DFT results

r2SCAN predicts that RuIrO4 (space group I41md, No. 109) has a magnetic moment per atom of 0.00 μ_B/atom.
r2SCAN+rVV10 predicts that TeI3Br (space group Pmn21, No. 31) has an occupied Br 4p band center relative to the valence band maximum of -1.96 eV.
r2SCAN+rVV10 predicts that BiAsN (space group Cm, No. 8) has a V/N of 29.1 Å3/atom.
r2SCAN+rVV10 predicts that CdI2-type PtO2 has a conduction-band effective mass of 0.95 m0.
r2SCAN gives TaP3 (space group Imm2, No. 44) a Ta 5d electron count per atom (filled states) of 4.1, an occupied Ta 5d band center relative to the Fermi level of -3.33 eV, a P 3p electron count per atom (filled states) of 3.4 and an occupied P 3p band center relative to the Fermi level of -4.30 eV.
r2SCAN predicts that Zr3IrPdAuZn3 (space group P-6, No. 174) has an elastic modulus c11 of 220 GPa, an elastic modulus c12 of 113 GPa, an elastic modulus c13 of 118 GPa, an elastic modulus c33 of 167 GPa and an elastic modulus c44 of 65.0 GPa.
r2SCAN predicts that ScMgHf2 (space group P4mm, No. 99) has a V/N of 22.9 Å3/atom.
r2SCAN predicts that Zr2CrIr2CuAl2 (space group P-4m2) has a magnitude of the Cr spin magnetic moment with spin-orbit coupling of 3.19 μB and a total spin mag. moment incl. SO coupling of 3.00 μB per formula unit.